Compound  System  Method  Remark  Result
clean copper (111) surface  tetrakis(dimethylamido)hafnium adsorbed on a full inhibitor layer of HCOOH (bound by HCOOH → CHO2* + ½ H2; 6.7 per nm²), 10 Pa gas pressure, 1.48 nm² cell  transition-state theory on r2SCAN+rVV10  not checked against measurements; with estimated vibrations  log10 θeq of the intact molecule at 250 °C, neglecting reactions -10.6
baddeleyite-type hafnium oxide  complex of C incorporated on the O sublattice and Ba incorporated on the Hf sublattice, charge +2, at a 3-fold site of O, C1 symmetry, local vibrational mode: the 2nd highest of 3, mainly a stretch of O-C  RPBE at r2SCAN's lattice  its lab check passed, but had no case like this; the structure may be metastable in r2SCAN  harmonic wavenumber ν̃ 1144 1/cm
amorphous oxide of In and Ga in the atomic ratio 3:1  In atom (bonded to 6 O at 2.12 to 2.25 Å), no defects, quench #4  HSE06 on r2SCAN geometries  such values missed their lab check, which had only other elements; a learned potential made the glass  nuclear quadrupole interaction constant C_Q(¹¹⁵In) 183 MHz
an O vacancy holding one H in amorphous In-Zn oxide (In:Zn = 5:1)  Fermi level at the conduction band minimum, against ½O2 and ½H2  HSE06  a learned potential made the glass; not checked against measurements  std. dev. of formation energy over sites, q = +1 0.30 eV
the gas-phase dissociative ionization e⁻ + AlCl3(thf) → AlCl2(thf) + Cl⁺ + 2 e⁻  thf: tetrahydrofuran  PBE0-D3(BJ)//ωB97X-D3(BJ)  not checked against measurements  thermochemical threshold at 0 K 18.21 eV
extra antimony atom in CH₂-bridged organosilicate glass (SiCOH) with a CH₂ bridge fraction of 0.25  in charge state -1, EF = (E_VBM + E_CBM)/2, averaged over the most favourable site per cell  DD-PBE0 on r2SCAN geometries  not checked against measurements; the glass is a bond-switching model  incorporation energy relative to an isolated Sb atom 1.55 eV
gas-phase electron-impact dissociative ionization MoBr(CO)₂ + e⁻ → CO⁺ + MoBr(CO) + 2e⁻  -  ωB97M-V//ωB97X-D3(BJ)  not checked against measurements; a ground state's spin is unsure  thermochemical threshold at 0 K 15.38 eV
a-In–Ga–Zn–O with cation ratio In:Ga:Zn = 1:3:2  In atom (bonded to 6 O at 2.05 to 2.39 Å), no defects, quench #7  r²SCAN  such values missed their lab check, which had only other elements; a learned potential made the glass  nuclear quadrupole interaction constant C_Q(¹¹⁵In) 246 MHz; EFG asymmetry parameter η 0.84